PtSi₅₃ (space group F-43m, #216) by DFT-r2SCAN => ΔEf 0.00 eV per atom
vacancy-ordered double perovskite potassium hexachloropalladate(IV) (space group Fm-3m, #225) by r2SCAN+rVV10 => density ρ 2.96 g cm⁻³, E_hull (compound itself excluded from the hull) -117 meV atom⁻¹, cohesive energy per atom 3.04 eV per atom
Pd₃Pt on Rh(111) at 50 °C and −1.7% strain by RPBE => d-band center -2.28 eV, energy of the most favorable exchange with the second layer 0.46 eV
Ag2HfCl6 (space group P-31m) by r2SCAN+rVV10 => magnetic moment per atom 0.00 μ_B/atom
CaYTi₄Si₂ (space group Amm2, #38) by DFT-r2SCAN => density ρ 3.87 g cm⁻³, cohesive energy per atom 4.72 eV per atom, total DOS at the Fermi energy 0.687 per eV per atom
CdCl₂ (cadmium chloride) (space group R-3m, #166) by r2SCAN+rVV10 => ΔEf -1.43 eV per atom; vs observed: formation enthalpy -391.5 kJ/mol (298 K)
CaRuZnH₆ (space group F-43m, #216) by DFT-PBEsol => magnetic moment per atom 0.00 μ_B/atom
La2MoO4(Te2O5)(TeO3) (space group Pnma), (100) surface by r2SCAN+rVV10 => ionisation potential from a semi-local functional 7.07 eV, EA (semi-local DFT) 3.66 eV
OV (q = 0) in zinc-blende SiC with two C atoms (one side, one back) and strain components (+2%, +2%, −2%) by ΔSCF r2SCAN with transition dipole from the orbitals => radiative lifetime 52.3 ns
RaBaPt2P2 (space group P-3m1) by DFT-r2SCAN => ΔEf -1.11 eV per atom
ZnTe–CdTe alloy (15% CdTe) doped with P to 10^19.35 cm⁻³ and grown at 1000 °C at anion share 0 by r2SCAN => log10 p (cm^-3) 19.35, chemical-potential supersaturation -0.514 eV
rocksalt vanadium monohydride(1 1 0) surface by DFT-r2SCAN => surface energy σ 2.18 J/m^2
Pd₂Pb₂As (space group Cmc2₁, #36) by r2SCAN+rVV10 => ΔEf -0.29 eV per atom
SrRh₂ (space group Fd-3m, #227) by DFT-r2SCAN => highest magnetic moment on any atom 0.26 μ_B, spontaneous magnetization 0.10 T, Fermi-level spin polarization magnitude 32 %, energy gain of the FM state over the most stable alternative spin configuration 7 meV per magnetic atom
Ba2CuO4 (space group I4/mmm) by DFT-r2SCAN => volume 14.8 A^3/atom
RbIO3 (space group R3m) by DFT-r2SCAN => average LO phonon energy 31 meV